{"compound": "CsCl-type CaHg", "method": "LDA", "elastic constant C44 [GPa]": 34.78, "Poisson's ratio ν_H in the Hill approximation": 0.279, "longitudinal acoustic velocity (polycrystalline average) [km s⁻¹]": 3.193, "polycrystalline shear wave velocity [km s⁻¹]": 1.768, "Debye temperature derived from elastic moduli [K]": 202.1}
{"compound": "NbZn₂Sn", "space_group": "#123", "method": "PET-MAD-S 1.6 (machine-learned potential)", "elastic constant C44 [GPa]": 63.43, "Poisson's ratio ν_H in the Hill approximation": 0.305}
{"compound": "Hf₂FeIr₂NiAl₂", "space_group": "#115", "method": "PET-OMat-S (machine-learned potential)", "elastic constant C44 [GPa]": 84.37, "Poisson's ratio ν_H in the Hill approximation": 0.338, "longitudinal acoustic velocity (polycrystalline average) [km s⁻¹]": 4.705, "polycrystalline shear wave velocity [km s⁻¹]": 2.328, "Debye temperature derived from elastic moduli [K]": 316.1}
{"compound": "Sc₂RuAu", "space_group": "#225", "method": "PBEsol", "elastic constant C44 [GPa]": 55.91, "Poisson's ratio ν_H in the Hill approximation": 0.389, "longitudinal acoustic velocity (polycrystalline average) [km s⁻¹]": 4.457, "polycrystalline shear wave velocity [km s⁻¹]": 1.899, "Debye temperature derived from elastic moduli [K]": 247.2}